Computed values

r2SCAN+rVV10 predicts that the (100) surface of Li2GeS3 (Cc) (remark: may be polar) has a surface energy of 0.7 J/m2.
r2SCAN+rVV10 gives cubic Li3Zn (Fm-3m, cubic) a shear modulus of 7 GPa and a Young's modulus of 19 GPa.
r2SCAN's bands fitted to HSE06's (without spin-orbit coupling) predicts that AgCd2AlTe4 (I-42m) (temperature: 300, bands: hse06, carriers: electrons, doping: 19) has a band gap of the bands used, in HSE06 of 1.77 eV.
HSE06 predicts that orthorhombic ScAl3N4 (Pmn21, orthorhombic) has a calculated least direct gap of 5.05 eV.